DFT results

SiGe (F-43m) with B on 3.12% of the Ge sites (7.3×10²⁰ cm⁻³), ordered alloy, periodic array of neutral dopants, at the undoped r2SCAN lattice, no spin-orbit coupling; TASK on r2SCAN geometries (remark: the same calculation in HSE06 missed its lab check); calculated doping-induced band gap change between the host-like band edges: -0.026 eV
InGaZnO4 (R3m) with W on 11.1% of the Ga sites (1.4×10²¹ cm⁻³), crystal with Ga and Zn in separate layers, periodic array of neutral dopants, at the undoped r2SCAN lattice, site symmetry m, no spin-orbit coupling; r2SCAN (remark: the same calculation in HSE06 missed its lab check; another form is close in energy, and other methods may prefer it); calculated doping-induced band gap change between the host-like band edges: 0.075 eV
heavily doped β-Ga2O3 (C2/m) in which Ce occupies 2.5% of the Ga positions (N_Ce = 9.5×10²⁰ cm⁻³), uncharged dopants in a regular array, each next to 6 oxygen atoms, r2SCAN lattice as before doping, SOC ignored; LAK on r2SCAN geometries (remark: the same calculation in HSE06 missed its lab check; dopant states pin the Fermi level, so the carrier count is an estimate); calculated doping-induced band gap change between the host-like band edges: 0.108 eV
Si3Ge (P-4m2) doped with indium to 1.9×10²⁰ cm⁻³ (1.56% of the germanium sites), neutral dopants arranged periodically in an ordered alloy, fixed undoped r2SCAN cell, without spin-orbit interaction; TASK on r2SCAN geometries (remark: the same calculation in HSE06 missed its lab check); calculated doping-induced band gap change between the host-like band edges: -0.063 eV
In-site-doped InAs (F-43m) with 2.8×10²⁰ Ge atoms per cm³ (1.56% of that sublattice), periodically repeated neutral impurity, at the pure host's r2SCAN+rVV10 lattice constants, SOC not included; LAK on r2SCAN geometries (remark: the same calculation in HSE06 missed its lab check); calculated doping-induced band gap change between the host-like band edges: -0.092 eV
InGaZnO4 (R3m) with W on 11.1% of the In sites (1.4×10²¹ cm⁻³), crystal with Ga and Zn in separate layers, periodic array of neutral dopants, at the undoped r2SCAN lattice, site symmetry m, no spin-orbit coupling; HSE06 on r2SCAN geometries (remark: this method missed its lab check; dopant states pin the Fermi level, so the carrier count is an estimate); calculated doping-induced band gap change between the host-like band edges: 0.037 eV
P63mc 4H-SiC with 1.56% substitution of Si by Ga (7.6×10²⁰ cm⁻³), neutral dopant in a periodic supercell, hexagonal site with 4 C neighbors, undoped r2SCAN lattice parameters, 3m site symmetry, without SOC; HSE06 on r2SCAN geometries (remark: this method missed its lab check; another form is close in energy, and other methods may prefer it); calculated doping-induced band gap change between the host-like band edges: -0.088 eV
ZnO:Zr (P63mc, [Zr] = 1.2×10²¹ cm⁻³, 2.78% of Zn sites), neutral dopants on a regular lattice, r2SCAN cell of the dopant-free crystal, SOC off; LAK on r2SCAN geometries (remark: the same calculation in HSE06 missed its lab check); calculated doping-induced band gap change between the host-like band edges: -0.022 eV
In-site-doped InP (F-43m) with 7.3×10²⁰ Be atoms per cm³ (3.7% of that sublattice), periodically repeated neutral impurity, at the pure host's r2SCAN+rVV10 lattice constants, SOC not included; r2SCAN (remark: the same calculation in HSE06 missed its lab check); calculated doping-induced band gap change between the host-like band edges: 0.020 eV
SnO2 (space group P42/mnm) with 3.12% of the Sn atoms replaced by Mo (8.6×10²⁰ cm⁻³), neutral dopants on a regular lattice, r2SCAN cell of the dopant-free crystal, SOC off; r2SCAN (remark: the same calculation in HSE06 missed its lab check; dopant states pin the Fermi level, so the carrier count is an estimate); calculated doping-induced band gap change between the host-like band edges: 0.111 eV